DFT results

Task: estimate the DFT-LDA result for PbBi2ZrO6 (R3, No. 146).
Answer: volume 15.1 A^3/atom

Q: What does PBE0 give for BaPbTi2O6 (I4mm)?
A: The theoretical minimum direct band gap is 4.456 eV.

Q: What does LAK give for ordered Ge0.5Sn0.5S0.5Te0.25Se0.25 (Pmm2, No. 25) (remark: doubtful: it includes the strain energy of another functional's geometry)?
A: The formation energy from the elements is -0.14 eV per atom.

Task: estimate the PBE+U result for Ca4GdAu2 (P-1, No. 2).
Answer: unit-cell parameter a 6.834 Å, unit-cell edge length b 7.697 Å and c-axis length 9.015 Å

Task: estimate the Stillinger-Weber (force field) result for ordered Cd0.5Hg0.5Se0.5Te0.5 (Pmm2, No. 25).
Answer: volume 30.8 A^3/atom

Q: What does PET-MAD-S 1.6+D3(BJ) (machine-learned potential) give for hexagonal ZnTe (P6_3mc, No. 186)?
A: The G_Hill is 24.22 GPa, the VRH Young's modulus is 62.48 GPa, the elastic constant C11 is 84.39 GPa, the elastic constant C12 is 35.92 GPa, the elastic constant C13 is 26.72 GPa and the elastic constant C33 is 98.68 GPa.
Experimentally, ZnTe (F-43m) has a shear modulus of 23.5 GPa and a Young's modulus of 61 GPa (literature aggregate value).

Q: What does r2SCAN meta-GGA give for ordered AlAs0.5Sb0.5 (P-4m2, No. 115)?
A: The elastic constant C13 is 46.90 GPa, the elastic constant C33 is 99.58 GPa, the elastic constant C44 is 47.97 GPa, the polycrystalline Poisson's ratio ν (Hill average) is 0.254, the empirical-model Hv is 5.717 GPa and the isotropic aggregate V_P is 5.367 km/s.

Q: What does optB86b-vdW give for ZrTi2N3 (P-3m1) (P-3m1 order with 17% unlike pairs)?
A: The electronic DOS in a window of about ±0.4 eV centered on the Fermi energy is 0.379 states/eV per atom.